Relaxed structures from a DFT study of these cases:
- an O vacancy with added 2 H near the interface of Al2O3 on 4H-SiC(0001)
- an O vacancy near the interface of Al2O3 on 4H-SiC(0001)

They can include metastable forms and reference structures, such as a clean host or a free molecule. Learned potentials proposed many of the starting structures, and made any amorphous part.

A periodic cell (Al50C75H6O80Si75, charge +2), relaxed in r2SCAN:
286
Lattice="11.0974 0 0 -0.4268 11.0892 0 0.2194 0.2714 24.2736" pbc="T T T"
C 8.175 0.771 0.126
C 10.325 3.044 0.205
C 7.317 3.721 0.201
C 4.281 4.409 0.162
C 6.481 6.63 0.223
C 0.442 8.174 0.213
C 5.582 9.602 0.173
C 0.056 0.061 0.298
C 5.175 1.488 0.303
C 3.427 7.478 0.259
C 8.681 8.886 0.254
C 2.585 10.444 0.287
C 2.211 2.304 0.371
C 1.289 5.197 0.351
C 9.46 5.951 0.413
Si 6.483 0.238 0.797
Si 8.608 2.495 0.78
Si 5.611 3.243 0.824
Si 4.739 6.158 0.752
Si 6.892 8.374 0.776
Si 0.459 1.811 0.878
Si 7.733 5.423 0.888
Si 1.706 6.977 0.852
Si 3.923 9.175 0.887
Si 0.873 9.869 0.884
Si 9 10.656 0.85
Si 3.494 1.044 0.972
Si 2.639 4.024 0.987
Si 10.705 4.707 1.028
Si 9.914 7.667 0.983
C 6.478 0.273 2.715
C 8.612 2.499 2.713
C 5.614 3.246 2.733
C 4.745 6.2 2.692
C 6.918 8.416 2.699
C 9.034 10.643 2.747
C 3.483 1.035 2.816
C 0.502 1.781 2.772
C 2.628 4.002 2.835
C 7.744 5.448 2.775
C 1.761 6.939 2.76
C 9.893 7.68 2.834
C 3.899 9.176 2.762
C 0.924 9.9 2.772
C 10.73 4.716 2.864
Si 6.905 2.007 3.343
Si 5.199 7.923 3.335
Si 1.768 0.535 3.404
Si 9.882 1.28 3.376
Si 3.926 2.768 3.414
Si 0.922 3.489 3.444
Si 9.011 4.214 3.411
Si 6.031 4.973 3.366
Si 3.059 5.736 3.398
Si 0.073 6.451 3.443
Si 8.173 7.181 3.388
Si 2.198 8.664 3.393
Si 10.312 9.416 3.403
Si 7.329 10.139 3.359
Si 4.355 10.886 3.391
C 5.203 7.928 5.249
C 1.782 0.537 5.299
C 9.894 1.282 5.279
C 6.906 2.014 5.255
C 3.925 2.762 5.3
C 0.933 3.492 5.325
C 9.033 4.23 5.3
C 6.045 4.979 5.271
C 3.066 5.727 5.296
C 0.081 6.451 5.324
C 8.185 7.192 5.282
C 2.21 8.666 5.292
C 10.324 9.417 5.293
C 7.335 10.144 5.263
C 4.348 10.887 5.282
Si 6.484 0.289 5.878
Si 3.496 1.034 5.899
Si 0.501 1.766 5.917
Si 8.608 2.509 5.894
Si 5.639 3.254 5.891
Si 2.645 3.998 5.912
Si 10.743 4.725 5.929
Si 7.757 5.471 5.897
Si 4.777 6.213 5.896
Si 1.786 6.947 5.927
Si 9.893 7.691 5.908
Si 6.906 8.421 5.887
Si 3.925 9.156 5.889
Si 0.934 9.899 5.911
Si 9.041 10.644 5.891
C 6.485 0.29 7.769
C 3.503 1.041 7.793
C 0.512 1.768 7.814
C 8.615 2.515 7.785
C 5.651 3.262 7.79
C 2.652 3.998 7.803
C 10.753 4.728 7.826
C 7.778 5.482 7.786
C 4.785 6.213 7.794
C 1.789 6.942 7.825
C 9.904 7.698 7.798
C 6.913 8.421 7.779
C 3.931 9.157 7.79
C 0.948 9.895 7.811
C 9.051 10.645 7.783
Si 8.189 0.786 8.378
Si 5.222 1.534 8.389
Si 2.223 2.279 8.411
Si 10.318 2.997 8.425
Si 7.361 3.772 8.411
Si 4.363 4.489 8.409
Si 1.368 5.214 8.443
Si 9.479 5.984 8.434
Si 6.498 6.696 8.422
Si 3.5 7.432 8.426
Si 0.507 8.171 8.441
Si 8.615 8.92 8.41
Si 5.644 9.65 8.402
Si 2.663 10.402 8.401
Si -0.335 11.124 8.417
C 8.184 0.786 10.256
C 5.231 1.554 10.294
C 2.23 2.296 10.33
C 10.307 2.989 10.328
C 7.381 3.799 10.327
C 4.372 4.481 10.316
C 9.504 6.013 10.324
C 6.509 6.687 10.317
C 3.491 7.421 10.336
C 8.609 8.931 10.297
C 5.649 9.643 10.303
C 2.685 10.417 10.308
C -0.321 11.109 10.335
C 1.376 5.2 10.364
C 0.516 8.169 10.376
Si 6.491 0.282 10.883
Si 3.523 1.087 10.858
Si 0.514 1.769 10.89
Si 8.581 2.494 10.869
Si 5.69 3.283 10.853
Si 2.679 4.007 10.939
Si 10.737 4.733 10.941
Si 4.809 6.21 10.923
Si 3.97 9.131 10.889
Si 0.988 9.884 10.887
Si 9.02 10.651 10.856
Si 7.833 5.532 11.002
Si 1.783 6.912 10.955
Si 9.876 7.741 10.982
Si 6.91 8.406 10.952
H 6.468 0.32 12.377
H 0.547 1.721 12.374
H 4.777 6.178 12.418
O 8.376 2.381 12.527
O 5.744 3.295 12.537
O 10.656 4.716 12.534
O 6.898 8.25 12.55
O 3.908 9.184 12.532
O 8.98 10.744 12.505
O 3.494 1.083 12.555
O 1.747 6.832 12.645
O 1.269 9.786 12.582
O 2.87 4.059 12.663
O 8.061 5.667 12.664
O 9.726 7.977 12.657
Al 2.967 10.509 13.044
Al 4.327 3.384 13.598
Al 9.351 4.301 13.643
Al 7.995 7.379 13.588
Al 9.425 1.144 13.669
Al 9.763 9.508 13.739
Al 6.945 2.498 13.833
Al 1.68 8.268 13.811
H 2.177 1.61 13.857
Al 2.461 5.447 13.968
O 10.222 2.697 14.081
O 10.237 11.133 14.429
O 7.852 1.046 14.563
O 5.207 2.234 14.628
O 7.775 3.86 14.605
O 1.761 1.53 14.739
O 8.416 8.928 14.651
O 2.512 10.065 14.673
O 3.989 4.671 14.775
O 2.668 7.091 14.79
O 0.245 8.888 14.799
O 1.237 4.514 15.007
O 9.776 5.343 15.047
Al 0.759 10.791 14.993
Al 0.524 2.841 15.067
O 7.529 6.792 15.251
O 5.051 10.723 15.426
Al 7.907 5.162 15.81
Al 6.683 11.236 15.864
Al 4.818 1.326 16.14
Al 0.096 5.497 16.064
Al 3.751 9.727 16.135
Al 7.999 8.378 16.286
Al 4.46 4.458 16.484
O 10.871 2.406 16.621
O 0.89 6.932 16.647
Al 2.774 7.221 16.558
O 0.401 10.722 16.72
O 6.263 4.447 16.801
O 4.435 8.063 16.845
Al 0.243 8.604 16.761
O 6.436 1.489 16.922
O 2.203 8.947 16.866
O 4.044 2.789 17.023
O 7.35 10.041 16.952
O 3.273 11.272 17.031
O 9.579 8.398 17.188
O 8.948 5.131 17.327
O 3.228 5.579 17.293
Al 11.204 1.046 17.722
O 0.373 4.688 17.684
O 7.194 7.436 17.718
Al 6.83 3.001 17.773
Al 10.022 3.613 17.82
Al 1.808 10.497 17.898
O 8.512 2.721 18.218
Al 5.541 7.799 18.246
O 1.763 1.145 18.425
Al 8.626 6.557 18.377
Al 3.304 2.053 18.461
Al 1.916 5.132 18.476
O 0.497 9.066 18.637
O 9.524 11.201 18.584
Al 7.08 10.321 18.736
O 5.48 9.511 18.88
Al 9.822 9.124 19.076
O 10.698 2.496 19.161
O 2.442 3.52 19.174
O 6.101 3.488 19.388
O 2.625 10.016 19.354
O 4.586 1.182 19.45
Al 9.081 1.468 19.47
O 5.301 6.479 19.538
O 9.805 7.269 19.465
O 7.324 0.826 19.583
O 8.095 5.543 19.747
O 1.681 6.436 19.686
O 8.09 9.248 19.655
Al 4.247 10.472 19.693
Al 1.734 8.418 19.854
Al 6.437 5.15 19.964
Al 1.081 2.767 20.073
Al 5.876 2.051 20.472
O 3.354 8.156 20.594
Al 9.417 6.277 20.939
O 10.148 9.744 20.904
O 1.52 1.325 21.053
O 0.685 4.13 21.133
Al 4.382 6.917 21.112
O 9.609 1.206 21.229
Al 1.494 5.779 21.427
Al 8.494 9.172 21.446
O 4.487 10.336 21.445
Al 11.137 0.264 21.509
O 1.321 9.091 21.528
O 4.412 2.532 21.609
O 3.405 5.459 21.597
O 11.024 6.822 21.739
O 8.281 7.382 21.748
O 7.189 2.341 21.791
O 6.438 5.15 21.792
O 5.724 7.892 21.855
O 9.257 4.662 21.983
O 7.265 10.37 21.982
Al 2.979 1.42 22.135
Al 2.992 9.331 22.052
Al 8.244 0.953 22.401
Al 7.655 3.954 22.511
Al 5.743 9.61 22.484
Al 3.93 4.049 22.61
Al 6.866 6.783 22.577
Al 0.005 8.47 22.572
Al 10.851 4.139 22.699
O 2.737 10.94 23.041
O 3.502 8 23.094
O 9.391 9.141 23.11
O 0.388 0.348 23.151
O 2.594 2.804 23.169
O 1.224 5.21 23.195
H 5.369 1.749 23.483
H 9.733 6.264 23.599

A periodic cell (Al50C75H6O80Si75), relaxed in r2SCAN:
286
Lattice="11.0974 0 0 -0.4268 11.0892 0 0.2194 0.2714 24.2736" pbc="T T T"
C 8.161 0.775 0.119
C 10.31 3.055 0.209
C 7.297 3.725 0.205
C 4.266 4.417 0.169
C 6.467 6.634 0.219
C 0.422 8.184 0.211
C 5.571 9.606 0.174
C 0.041 0.066 0.291
C 5.157 1.492 0.303
C 3.415 7.489 0.265
C 8.663 8.891 0.254
C 2.571 10.452 0.275
C 2.199 2.313 0.366
C 1.278 5.212 0.375
C 9.441 5.956 0.417
Si 6.467 0.242 0.797
Si 8.588 2.498 0.782
Si 5.59 3.246 0.83
Si 4.722 6.167 0.756
Si 6.874 8.378 0.783
Si 0.443 1.816 0.872
Si 7.712 5.427 0.894
Si 1.689 6.993 0.86
Si 3.907 9.183 0.89
Si 0.857 9.873 0.881
Si 8.982 10.659 0.85
Si 3.474 1.047 0.973
Si 2.622 4.03 0.994
Si 10.687 4.717 1.04
Si 9.896 7.675 0.982
C 6.447 0.271 2.715
C 8.579 2.497 2.713
C 5.58 3.242 2.736
C 4.714 6.202 2.695
C 6.885 8.415 2.704
C 9.002 10.641 2.746
C 3.452 1.03 2.816
C 0.472 1.778 2.766
C 2.597 3.999 2.837
C 7.709 5.448 2.777
C 1.729 6.944 2.765
C 9.858 7.681 2.833
C 3.869 9.179 2.765
C 0.895 9.899 2.771
C 10.695 4.717 2.868
Si 5.163 7.924 3.349
Si 1.736 0.531 3.411
Si 9.849 1.277 3.378
Si 6.869 2.001 3.352
Si 3.889 2.76 3.421
Si 0.886 3.486 3.445
Si 8.973 4.212 3.415
Si 5.994 4.969 3.373
Si 3.023 5.734 3.401
Si 0.037 6.454 3.448
Si 8.136 7.181 3.398
Si 2.168 8.667 3.405
Si 10.28 9.414 3.41
Si 7.294 10.138 3.368
Si 4.323 10.884 3.405
C 1.737 0.527 5.3
C 9.848 1.273 5.274
C 6.856 2.001 5.261
C 3.87 2.745 5.3
C 0.881 3.485 5.318
C 8.98 4.223 5.296
C 5.991 4.966 5.27
C 3.015 5.717 5.29
C 0.03 6.449 5.321
C 8.13 7.189 5.29
C 5.153 7.925 5.26
C 2.169 8.662 5.298
C 10.28 9.41 5.296
C 7.287 10.138 5.268
C 4.304 10.879 5.294
Si 6.436 0.276 5.913
Si 3.447 1.016 5.925
Si 0.454 1.756 5.92
Si 8.559 2.497 5.896
Si 5.579 3.236 5.897
Si 2.59 3.986 5.914
Si 10.69 4.72 5.926
Si 7.699 5.462 5.902
Si 4.722 6.204 5.901
Si 1.737 6.94 5.931
Si 9.839 7.685 5.921
Si 6.852 8.423 5.912
Si 3.877 9.155 5.925
Si 0.89 9.889 5.931
Si 8.993 10.635 5.902
C 6.431 0.27 7.806
C 3.442 1.012 7.814
C 0.455 1.754 7.798
C 8.556 2.502 7.772
C 5.567 3.231 7.78
C 2.582 3.98 7.79
C 10.685 4.722 7.808
C 7.698 5.463 7.784
C 4.715 6.201 7.781
C 1.728 6.928 7.809
C 9.832 7.684 7.802
C 6.844 8.425 7.803
C 3.868 9.153 7.825
C 0.89 9.875 7.818
C 8.993 10.631 7.78
Si 8.144 0.775 8.407
Si 5.155 1.5 8.433
Si 2.166 2.256 8.425
Si 10.264 2.988 8.41
Si 7.27 3.735 8.388
Si 4.287 4.475 8.401
Si 1.301 5.203 8.435
Si 9.4 5.966 8.43
Si 6.416 6.698 8.416
Si 3.431 7.423 8.443
Si 8.551 8.916 8.438
Si 10.705 11.108 8.421
Si 0.444 8.146 8.452
Si 5.566 9.641 8.492
Si 2.589 10.38 8.479
C 8.156 0.79 10.269
C 5.152 1.503 10.335
C 2.171 2.265 10.317
C 10.259 2.988 10.291
C 7.25 3.738 10.273
C 4.272 4.468 10.29
C 1.286 5.179 10.33
C 9.386 5.975 10.322
C 6.409 6.697 10.295
C 3.409 7.403 10.316
C 8.544 8.931 10.328
C 10.716 11.096 10.299
C 0.438 8.117 10.354
C 5.55 9.634 10.427
C 2.578 10.391 10.399
Si 8.551 2.513 10.849
Si 5.538 3.238 10.844
Si 0.458 1.745 10.876
Si 2.576 3.983 10.929
Si 10.659 4.72 10.922
Si 7.676 5.474 10.883
Si 4.707 6.201 10.908
Si 8.996 10.665 10.905
Si 6.466 0.293 11
Si 3.44 1.044 10.966
Si 1.72 6.871 10.971
Si 9.804 7.698 10.972
Si 6.84 8.403 10.986
Si 0.868 9.843 10.953
Si 3.802 9.103 11.074
H 0.497 1.716 12.347
H 6.861 0.573 12.393
H 4.696 6.153 12.399
O 8.455 2.69 12.508
O 10.59 4.755 12.516
O 7.613 5.346 12.527
H 4.754 10.693 12.468
O 9.117 10.767 12.538
O 3.45 1.313 12.611
O 5.522 3.297 12.562
O 2.728 4.031 12.617
O 1.74 6.724 12.639
O 9.673 7.863 12.647
O 6.879 8.254 12.595
O 3.43 8.819 12.626
O 0.789 9.598 12.589
Al 7.133 3.743 13.149
Al 3.903 2.904 13.577
Al 2.004 8.359 13.624
Al 8.133 7.765 13.659
Al 10.308 9.458 13.689
Al 9.661 0.987 13.845
Al 9.647 4.099 13.79
Al 4.047 11.199 13.754
Al 2.542 5.423 13.906
O 10.466 2.592 14.135
O 10.642 11.12 14.374
O 4.762 1.717 14.611
O 7.947 3.966 14.657
O 3.966 4.39 14.721
O 8.779 9.091 14.673
O 2.739 10.254 14.652
O 8.246 0.919 14.77
O 2.85 7.033 14.752
O 0.514 8.68 14.801
O 2.08 1.739 14.996
O 1.317 4.553 15.014
Al 1.177 11.134 14.965
O 9.929 5.34 15.087
Al 0.769 2.826 15.157
O 7.729 6.955 15.22
O 5.204 10.521 15.233
Al 7.177 0.184 15.807
Al 8.153 5.327 15.753
Al 0.265 5.535 16.064
Al 3.885 9.655 16.106
Al 4.748 1.388 16.308
Al 8.205 8.531 16.286
Al 4.464 4.427 16.424
Al 2.892 7.19 16.504
Al 0.425 8.64 16.635
O 10.953 2.418 16.671
O 0.606 10.703 16.659
O 6.244 4.454 16.761
O 1.05 6.922 16.754
O 4.573 8.014 16.819
O 6.418 1.489 16.873
O 2.363 8.923 16.866
O 7.379 10.067 16.961
O 3.507 11.136 17.121
O 4.073 2.816 17.158
O 9.749 8.497 17.19
O 8.977 5.156 17.343
O 3.296 5.56 17.291
Al 0.247 0.978 17.61
Al 6.873 3.029 17.674
O 0.412 4.704 17.686
O 7.326 7.485 17.708
Al 10.073 3.609 17.799
Al 1.944 10.471 17.903
O 8.546 2.704 18.131
Al 5.656 7.797 18.211
O 1.864 1.151 18.399
Al 8.682 6.557 18.393
Al 1.939 5.203 18.456
Al 3.313 2.151 18.6
O 0.616 9.094 18.634
O 9.682 11.239 18.584
Al 7.123 10.329 18.724
O 5.546 9.493 18.909
Al 9.934 9.135 19.023
O 10.663 2.617 19.247
O 2.427 3.589 19.245
Al 9.154 1.493 19.416
O 6.178 3.489 19.358
O 2.677 10.059 19.427
O 4.626 1.21 19.49
O 5.381 6.48 19.515
O 9.859 7.287 19.465
O 7.384 0.837 19.562
O 8.197 9.308 19.629
O 1.711 6.462 19.716
Al 4.312 10.49 19.685
O 8.153 5.548 19.761
Al 1.799 8.426 19.848
Al 6.495 5.139 19.94
Al 1.048 2.847 20.117
Al 5.942 2.07 20.447
O 3.421 8.158 20.579
Al 9.446 6.297 20.942
O 10.221 9.725 20.946
O 1.528 1.373 21.05
Al 4.436 6.905 21.062
O 9.623 1.188 21.213
O 0.683 4.191 21.181
Al 1.511 5.821 21.449
Al 8.531 9.189 21.42
O 4.53 10.349 21.45
Al 11.159 0.286 21.49
O 1.379 9.046 21.535
O 4.435 2.569 21.604
O 3.431 5.482 21.604
O 8.289 7.401 21.725
O 7.212 2.347 21.792
O 6.457 5.156 21.777
O 11.023 6.835 21.766
O 5.74 7.89 21.855
O 9.251 4.687 22.01
Al 3.039 9.338 22.03
O 7.283 10.367 21.97
Al 3.006 1.44 22.119
Al 8.263 0.95 22.384
Al 7.659 3.961 22.517
Al 0.005 8.515 22.547
Al 5.767 9.606 22.486
Al 3.938 4.067 22.611
Al 6.887 6.789 22.57
Al 10.844 4.19 22.725
O 2.747 10.954 23.025
O 0.384 0.33 23.142
O 3.514 8.028 23.108
O 9.375 9.146 23.115
O 2.604 2.811 23.167
O 1.236 5.235 23.22
H 5.353 1.754 23.483
H 9.712 6.277 23.604

A periodic cell (Al50C75H6O80Si75, charge +4), relaxed in r2SCAN:
286
Lattice="11.0974 0 0 -0.4268 11.0892 0 0.2194 0.2714 24.2736" pbc="T T T"
C 8.175 0.777 0.123
C 10.319 3.057 0.227
C 7.31 3.722 0.213
C 4.279 4.414 0.17
C 6.481 6.634 0.224
C 0.441 8.181 0.216
C 5.584 9.607 0.175
C 0.056 0.07 0.291
C 5.172 1.494 0.309
C 3.426 7.484 0.267
C 8.681 8.892 0.251
C 2.585 10.451 0.289
C 2.209 2.313 0.377
C 1.289 5.209 0.373
C 9.46 5.955 0.424
Si 6.483 0.244 0.793
Si 8.603 2.5 0.786
Si 5.605 3.248 0.832
Si 4.739 6.163 0.754
Si 6.892 8.379 0.774
Si 9 10.662 0.843
Si 0.457 1.82 0.878
Si 7.729 5.426 0.891
Si 1.706 6.987 0.861
Si 3.924 9.181 0.889
Si 0.873 9.876 0.879
Si 3.491 1.05 0.976
Si 2.638 4.032 0.996
Si 9.915 7.674 0.982
Si 10.706 4.717 1.051
C 6.477 0.277 2.722
C 8.608 2.502 2.725
C 5.61 3.249 2.749
C 4.744 6.203 2.702
C 6.917 8.418 2.706
C 9.034 10.646 2.749
C 3.483 1.038 2.826
C 0.502 1.784 2.778
C 2.628 4.005 2.848
C 7.74 5.45 2.783
C 1.762 6.944 2.773
C 9.893 7.684 2.837
C 3.9 9.18 2.771
C 0.925 9.904 2.774
C 10.73 4.721 2.884
Si 6.902 2.01 3.345
Si 5.197 7.923 3.337
Si 1.767 0.537 3.404
Si 9.882 1.283 3.374
Si 3.923 2.769 3.422
Si 0.923 3.491 3.45
Si 9.008 4.218 3.413
Si 6.028 4.977 3.371
Si 3.059 5.739 3.405
Si 0.076 6.457 3.448
Si 8.174 7.181 3.384
Si 2.197 8.668 3.393
Si 10.313 9.418 3.397
Si 7.328 10.143 3.354
Si 4.355 10.888 3.393
C 1.781 0.535 5.308
C 9.894 1.283 5.284
C 6.903 2.017 5.275
C 3.922 2.758 5.32
C 0.935 3.491 5.337
C 9.032 4.235 5.307
C 6.04 4.981 5.289
C 3.066 5.724 5.313
C 0.086 6.455 5.335
C 8.187 7.189 5.284
C 5.199 7.925 5.264
C 2.209 8.666 5.299
C 10.327 9.415 5.293
C 7.333 10.145 5.275
C 4.348 10.886 5.301
Si 6.484 0.292 5.87
Si 3.489 1.028 5.903
Si 0.503 1.765 5.917
Si 8.613 2.516 5.884
Si 5.631 3.259 5.894
Si 2.644 3.995 5.926
Si 10.747 4.728 5.926
Si 7.755 5.471 5.896
Si 4.77 6.211 5.913
Si 1.791 6.948 5.936
Si 9.895 7.69 5.904
Si 6.909 8.413 5.872
Si 3.916 9.152 5.886
Si 0.934 9.896 5.913
Si 9.049 10.641 5.876
C 6.487 0.293 7.824
C 3.492 1.026 7.822
C 0.513 1.761 7.819
C 8.621 2.527 7.787
C 5.642 3.268 7.817
C 2.652 3.99 7.832
C 10.759 4.733 7.824
C 7.774 5.477 7.795
C 4.777 6.211 7.837
C 1.799 6.943 7.845
C 9.902 7.693 7.796
C 6.919 8.405 7.772
C 3.918 9.154 7.806
C 0.947 9.886 7.82
C 9.064 10.633 7.773
Si 8.246 0.793 8.324
Si 5.637 9.604 8.34
Si 5.186 1.557 8.364
Si 2.214 2.27 8.434
Si 10.335 3.006 8.414
Si 7.357 3.775 8.415
Si 4.349 4.489 8.447
Si 9.48 5.979 8.426
Si 6.496 6.687 8.431
Si 0.504 8.162 8.448
Si 8.62 8.912 8.401
Si 2.641 10.385 8.434
Si -0.325 11.116 8.423
Si 1.37 5.217 8.452
Si 3.498 7.438 8.463
C 8.232 0.791 10.229
C 5.215 1.545 10.35
C 10.322 2.997 10.314
C 9.496 5.999 10.313
C 6.506 6.69 10.336
C 8.604 8.925 10.297
C 5.656 9.631 10.26
C -0.323 11.096 10.331
Si 6.519 0.284 10.358
C 2.227 2.263 10.354
C 7.366 3.794 10.354
C 4.356 4.469 10.398
C 1.383 5.204 10.365
C 3.508 7.465 10.431
C 0.505 8.148 10.361
C 2.651 10.396 10.382
Si 8.613 2.511 10.824
Si 3.485 1.036 10.929
Si 0.5 1.749 10.899
Si 5.682 3.276 10.873
Si 10.744 4.743 10.93
Si 6.924 8.407 10.934
Si 3.971 9.218 10.894
Si 9.046 10.63 10.87
Si 2.629 3.974 10.981
Si 7.839 5.543 11.006
Si 4.812 6.214 10.97
Si 1.77 6.917 10.985
Si 9.876 7.717 10.975
Si 0.934 9.845 10.981
H 0.49 1.717 12.383
O 8.434 2.33 12.467
O 10.669 4.751 12.524
H 4.818 6.154 12.475
O 9.007 10.736 12.508
O 3.563 1.095 12.595
O 9.662 7.939 12.634
O 6.78 8.338 12.562
O 4.318 9.55 12.6
O 0.919 9.622 12.628
O 5.786 3.212 12.687
O 2.653 3.936 12.682
O 8.028 5.708 12.66
O 1.77 6.846 12.66
H 5.188 9.096 12.827
H 5.482 4.048 13.097
Al 9.524 1.117 13.642
Al 8.011 7.482 13.575
Al 7.215 2.563 13.748
Al 9.421 4.422 13.682
Al 9.978 9.483 13.726
Al 1.669 8.327 13.82
Al 3.924 11.002 13.796
Al 3.303 2.61 13.874
Al 2.432 5.375 13.982
O 10.172 2.741 14.112
O 10.381 11.184 14.373
O 7.811 1.028 14.46
O 7.797 3.935 14.588
O 8.513 8.983 14.616
O 2.578 10.091 14.575
O 4.603 1.585 14.651
O 1.88 1.764 14.692
O 3.796 4.252 14.783
O 2.722 7.044 14.778
O 0.261 8.798 14.846
Al 0.956 11.025 14.891
O 1.142 4.557 15.011
Al 0.514 2.853 15.077
O 9.738 5.486 15.055
O 5.129 10.348 15.088
O 7.477 6.871 15.21
Al 6.619 11.174 15.742
Al 7.862 5.247 15.807
Al 0.057 5.541 16.089
Al 3.824 9.543 16.137
Al 8.038 8.417 16.257
Al 4.676 1.385 16.389
Al 4.372 4.404 16.474
O 10.872 2.397 16.623
Al 2.754 7.159 16.557
O 0.533 10.767 16.62
O 6.196 4.395 16.718
O 0.904 6.924 16.696
Al 0.27 8.629 16.711
O 6.387 1.469 16.769
O 4.465 7.948 16.85
O 2.248 8.9 16.821
O 7.291 10.05 16.895
O 3.466 11.065 17.023
O 4.009 2.793 17.208
O 9.6 8.456 17.164
O 8.882 5.112 17.311
O 3.18 5.525 17.288
Al 0.188 1.026 17.678
Al 6.821 2.98 17.728
O 0.307 4.702 17.694
O 7.221 7.432 17.699
Al 9.997 3.583 17.802
Al 1.876 10.468 17.856
O 8.497 2.661 18.135
Al 5.568 7.752 18.258
O 1.857 1.127 18.36
Al 8.619 6.538 18.388
Al 1.84 5.166 18.489
O 9.595 11.189 18.539
O 0.524 9.092 18.588
Al 3.255 2.15 18.693
Al 7.059 10.299 18.702
O 5.475 9.475 18.863
Al 9.841 9.14 19.033
O 10.675 2.505 19.163
O 2.343 3.576 19.267
O 2.635 10.007 19.345
Al 9.098 1.427 19.421
O 6.113 3.471 19.355
O 9.808 7.271 19.443
O 7.322 0.815 19.515
O 4.593 1.172 19.457
O 5.31 6.453 19.542
O 8.106 9.27 19.617
O 1.653 6.462 19.699
Al 4.254 10.445 19.696
O 8.103 5.524 19.753
Al 1.731 8.432 19.849
Al 6.443 5.127 19.974
Al 0.973 2.835 20.163
Al 5.888 2.047 20.471
O 3.351 8.153 20.598
Al 9.417 6.291 20.939
O 10.155 9.735 20.888
O 1.508 1.356 21.034
Al 4.378 6.913 21.115
O 9.602 1.183 21.197
O 0.607 4.196 21.176
Al 8.495 9.18 21.42
O 4.49 10.332 21.445
Al 11.136 0.255 21.496
Al 1.481 5.814 21.454
O 1.322 9.109 21.526
O 4.394 2.546 21.583
O 3.387 5.466 21.605
O 8.267 7.397 21.724
O 7.188 2.335 21.78
O 6.422 5.141 21.795
O 11.008 6.843 21.751
O 5.717 7.888 21.857
O 9.22 4.694 22.013
O 7.26 10.373 21.962
Al 2.961 1.428 22.143
Al 2.993 9.331 22.057
Al 8.251 0.949 22.392
Al 7.638 3.952 22.523
Al 5.746 9.608 22.484
Al 3.925 4.06 22.613
Al 6.867 6.785 22.573
Al -0.001 8.489 22.57
Al 10.807 4.205 22.748
O 2.74 10.948 23.042
O 0.393 0.37 23.14
O 3.496 8.004 23.104
O 9.386 9.153 23.103
O 2.595 2.815 23.175
O 1.214 5.238 23.221
H 5.364 1.757 23.488
H 9.729 6.276 23.61
